Computed values

crystal, functional, remark, result
the gas-phase oxidative addition CoCl2 + SiH2Cl2 → CoH(SiHCl2)Cl2, ωB97X-D3(BJ), "a species has a lower, rearranged form", 298 K reaction entropy at 1 bar -122.3 J/(mol K); reaction zero-point energy change ΔE_ZPE -6.2 kJ mol⁻¹
the gas-phase protolysis Nb(CH3)3Cl2 + HI → Nb(CH3)3ClI + HCl, ωB97X-D3(BJ), -, 298 K reaction entropy at 1 bar 5.0 J/(mol K); reaction zero-point energy change ΔE_ZPE 2.0 kJ mol⁻¹
the gas-phase protolysis WCl4I + HI → WCl3I2 + HCl, ωB97X-D3(BJ), -, 298 K reaction entropy at 1 bar -4.0 J/(mol K); reaction zero-point energy change ΔE_ZPE 2.0 kJ mol⁻¹
gas-phase metathesis reaction Ta(N(CH₃)₂)5 + Al(CH₃)₃ ⟶ Ta(N(CH₃)₂)4(CH₃) + Al(N(CH₃)₂)(CH₃)₂, ωB97X-D3(BJ), -, 298 K reaction entropy at 1 bar 14.9 J/(mol K); reaction zero-point energy change ΔE_ZPE 2.2 kJ mol⁻¹
gas-phase abstraction Ru(CH3)Cp(CO)2 + CH3 → Ru(CH2)Cp(CO)2 + CH4, ωB97X-D3(BJ), -, 298 K reaction entropy at 1 bar 7.0 J/(mol K); reaction zero-point energy change ΔE_ZPE 2.3 kJ mol⁻¹
the gas-phase protolysis Ta(CH3)3ClF + HF → Ta(CH3)3F2 + HCl, ωB97X-D3(BJ), -, 298 K reaction entropy at 1 bar -2.8 J/(mol K); reaction zero-point energy change ΔE_ZPE -4.9 kJ mol⁻¹
gas-phase reaction Y(OMe)3 + H2O → Y(OH)(OMe)2 + MeOH, PBE0-D3(BJ), not checked against measurements, "entropy of reaction, ΔS_rxn (T = 298 K, P = 1 bar) 20 J/(mol K)"
bimolecular gas-phase exchange GeH₄ + TiCl₄ → GeH₃Cl + TiHCl₃, ωB97X-D3(BJ), -, 298 K reaction entropy at 1 bar 31.2 J/(mol K); reaction zero-point energy change ΔE_ZPE -0.6 kJ mol⁻¹